First-principles data

* atomic oxygen on η2-CuAl(001) with Al/Cu termination, b < c < a axis convention, 1.23 nm² cell: RPBE//rev-vdW-DF2 (remark: not checked against measurements; the surface itself rearranges) adsorbate formation energy averaged over the layer, 8.1 nm⁻², with the chemical potential set by O2(g) -3.53 eV
* Al-terminated Ni2Al3(10-11) with an adlayer of CH3O, 1.21 nm² cell: rev-vdW-DF2 (remark: not checked against measurements) average formation energy per adsorbate at a coverage of 0.8 nm⁻², relative to gas-phase CH4, H2O and H2 -0.81 eV, average formation energy per adsorbate at a coverage of 2.5 nm⁻², relative to gas-phase CH4, H2O and H2 -0.70 eV, average formation energy per adsorbate at a coverage of 4.1 nm⁻², relative to gas-phase CH4, H2O and H2 -0.63 eV, average formation energy per adsorbate at a coverage of 5.8 nm⁻², relative to gas-phase CH4, H2O and H2 -0.56 eV